At the HSE06+D3(BJ)//r2SCAN+rVV10 level, a 2-atom Cu cluster on bare Si(100), with buckled dimers (p(2×2)) (lowest form found, unreacted with the surface) (remark: the same calculation in r2SCAN+rVV10 missed its lab check; may include a change of the surface itself; the program warned about an electronic state) shows an Eb/n relative to isolated adatoms (positive = attractive) of 0.18 eV, an energy required to detach a single atom from the cluster onto the bare surface as an isolated adatom of 0.36 eV and an average energy per atom needed to remove all atoms of the cluster from the surface to vacuum as free atoms of 3.04 eV.

At the DFT (PBEsol) level, Ta_2 on the (101) surface of α-cristobalite SiO2 bearing 4.9 F atoms per nm² (putative global minimum, unreacted with the surface) (remark: the same calculation in r2SCAN+rVV10 missed its lab check; rests on an intact structure that is metastable against reacting with the surface) shows an Eb/n relative to isolated adatoms (positive = attractive) of 3.40 eV, an energy required to detach a single atom from the cluster onto the bare surface as an isolated adatom of 6.79 eV, an excess energy per atom relative to the bulk metal of 5.44 eV and an average energy per atom needed to remove all atoms of the cluster from the surface to vacuum as free atoms of 3.49 eV.

According to RPBE, a 4-atom Co cluster on bare TiN(111), ending in Ti (lowest form found, unreacted with the surface) (remark: the same calculation in r2SCAN+rVV10 missed its lab check; the slab's magnetism may be an artefact) has an Eb/n relative to isolated adatoms (positive = attractive) of 0.14 eV, an energy required to detach a single atom from the cluster onto the bare surface as an isolated adatom of 0.25 eV, an excess energy per atom relative to the bulk metal of 0.25 eV, an average energy per atom needed to remove all atoms of the cluster from the surface to vacuum as free atoms of 4.10 eV and a reaction energy for dissociation into adsorbed fragments of 2 and 2 atoms of 0.39 eV.